zinc blende SiGe, V_{Si}-B_{Ge} pair, an ordered alloy, net spin 0 μB at charge +1 and 1 μB at charge 0 by r2SCAN (remark: one charge would lose its carrier to a band; such values missed their lab check) => Franck–Condon energy EFC in final charge state +1, from the ground-state geometry of initial charge state 0 0.07 eV, Huang–Rhys factor on the q = +1 potential energy surface, starting from the q = 0 structure 6.9, accepting-mode phonon energy ħΩ for charge state +1, along the +1/0 configuration coordinate 10 meV, Franck–Condon energy EFC in final charge state 0, from the ground-state geometry of initial charge state +1 0.07 eV, Huang–Rhys factor on the q = 0 potential energy surface, starting from the q = +1 structure 6.8, accepting-mode phonon energy ħΩ for charge state 0, along the +1/0 configuration coordinate 10 meV
breakup of surface-bound SiF₂CH₃ into surface-bound SiFCH₃ and F fragments on (021)-oriented, Si-terminated C49 TiSi₂ (crystal axes chosen so that a < c < b) by optB88-vdW//rev-vdW-DF2 (remark: the same calculation in rev-vdW-DF2 missed its lab check) => barrier height from the adsorbed reactant to the transition state 0.83 eV
hydroxylated monoclinic ZrO₂ (1̄11) surface with a bridging OH density of 4.5 nm⁻², reaction O-H* + SiMe2(NMe2)2 → O-SiMe2(NMe2)* + HNMe2 (SiMe2(NMe2)2 = bis(dimethylamino)dimethylsilane), 1.33 nm² cell by r²SCAN+rVV10 => dTS(H–N) of the bond formed in the reaction 1.05 Å, dTS(Si–O) of the bond formed in the reaction 2.52 Å, O–H separation at the saddle point for the bond that breaks 1.67 Å, Si–N separation at the saddle point for the bond that breaks 1.88 Å, lower bound on the imaginary frequency of the transition state 108 cm⁻¹, zero-point energy correction to the transition-state energy relative to the separated reactants 0.12 eV
the gas-phase dissociative electron attachment e⁻ + Sn(OtBu)2 → Sn(OtBu) + OtBu⁻ by PBE0-D3(BJ)//ωB97X-D3(BJ) (remark: not checked against measurements) => thermodynamic threshold (T = 0 K) 1.75 eV
clean (0001) surface of ruthenium, trimethylaluminium adsorbed on a full inhibitor layer of bis(dimethylamino)dimethylsilane (bound by SiMe2(NMe2)2 → SiC6H17N2* + ½ H2; 1.9 per nm²), less one molecule per cell,, 1.57 nm² cell by transition-state theory on rev-vdW-DF2//r²SCAN+rVV10 (remark: not checked against measurements; with estimated vibrations) => Arrhenius activation energy of molecular desorption at 250 °C 1.66 eV, log10 of the rate coefficient for molecular desorption in s⁻¹ at 150 °C -1.3, log10 of the rate coefficient for molecular desorption in s⁻¹ at 250 °C 2.5, log10 of the rate coefficient for molecular desorption in s⁻¹ at 350 °C 5.1
gas-phase dissociative ionization e⁻ + TiCl4(OMe2) → TiCl3(OMe2)⁺ + Cl + 2 e⁻ by r²SCAN-D4//ωB97X-D3(BJ) (remark: not checked against measurements) => thermodynamic threshold (T = 0 K) 10.32 eV
the gas-phase dissociation Te(iPr)Cl → Te(iPr) + Cl by CCSD(T)//ωB97X-D3(BJ) (remark: not checked against measurements; a structure keeps a stray imaginary mode) => bond dissociation energy (BDE) at 0 K 2.65 eV
BHI₂* dissociation to BI₂* + H* at the (111) surface of copper by RPBE//rev-vdW-DF2 (remark: only an estimate, as no saddle converged; the reactant is unbound in this method, so this means little) => barrier height from the adsorbed reactant to the transition state 0.19 eV